When the band of the B-O stretch of O bonded to B and Si (one mode per cell) at the reacting site after the step O-SiMe3* + BCl3 → O-BCl2* + SiMe3Cl (earlier: SiMe3(NMe2) binds at O-H and loses NMe2 as HNMe2) on (101)-oriented alpha-cristobalite SiO$_2$ with 4.9 Q3 Si-OH surface sites per nm² (1.6 nm² cell) is calculated with r2SCAN+rVV10 (remark: not checked against measurements; the product may have lower forms), the per-cell infrared absorption intensity for light polarized normal to the surface is 390 km/mol.